| Crystal | Space group | Case | Theory | Remark | Result |
|---|---|---|---|---|---|
| (121)-oriented ScCrO3 surface | Pnma, #62 | - | r2SCAN | - | energy of adsorption of NH3 at a metal or metalloid ion site -1.60 eV |
| (001)-oriented LiTa3O8 surface | P21/c, #14 | - | r2SCAN | - | energy of adsorption of NH3 at a metal or metalloid ion site -1.43 eV |
| (31-1)-oriented CaGa4O7 surface | C2/c, #15 | - | r2SCAN | - | energy of adsorption of NH3 at a metal or metalloid ion site -1.50 eV |
| HfV2O6 | C2/m | (001) surface, on: cation, u: V 1.1 | r²SCAN+U with 1.1 eV on V | - | energy of adsorption of NH3 at a metal or metalloid ion site -1.07 eV |
| Sr2Ru3O8 | C2/m | (111) surface | r2SCAN | - | energy of adsorption of NH3 at a metal or metalloid ion site -0.85 eV |
| (013)-oriented BaSm2CoO5 surface | Immm, #71 | - | r²SCAN+U | - | energy of adsorption of NH3 at a metal or metalloid ion site -0.79 eV |
| (110)-oriented FeTi2O5 surface | Cmcm, #63 | on: cation, u: Fe 0 Ti 0 | r²SCAN+U with 0 eV on Fe and 0 eV on Ti | - | energy of adsorption of NH3 at a metal or metalloid ion site -1.09 eV |
| Sr2Ti6O13 | C2/m | (20-1) surface | r²SCAN+U | - | energy of adsorption of NH3 at a metal or metalloid ion site -1.34 eV |
| TiV2O4 | Fd-3m | (310) surface | r²SCAN+U | - | energy of adsorption of NH3 at a metal or metalloid ion site -1.44 eV |
| pyrophanite (MnTiO3) | R-3, #148 | (11-20) facet, on: cation | r²SCAN+U | - | energy of adsorption of NH3 at a metal or metalloid ion site -1.17 eV |
| HoVO3 | Pnma | (121) surface | r²SCAN+U | - | energy of adsorption of NH3 at a metal or metalloid ion site -1.38 eV |
| (100)-oriented LiNi3O4 surface | C2/m, #12 | - | r²SCAN+U | - | energy of adsorption of NH3 at a metal or metalloid ion site -1.35 eV |
| (001)-oriented RbTl3O5 surface | Pnma, #62 | - | r2SCAN | with the NH3 split | energy of adsorption of NH3 at a metal or metalloid ion site -0.89 eV; relative energy of adsorption ΔEad(H2O) − ΔEad(NH3) at a surface metal or metalloid ion 0.12 eV |
| (101)-oriented tetragonal Sr2NiMoO6 surface | - | - | r2SCAN | - | energy of adsorption of NH3 at a metal or metalloid ion site -0.99 eV |
| (0001)-oriented LiTaO2 surface | P63/mmc, #194 | - | r2SCAN | - | energy of adsorption of NH3 at a metal or metalloid ion site -0.61 eV |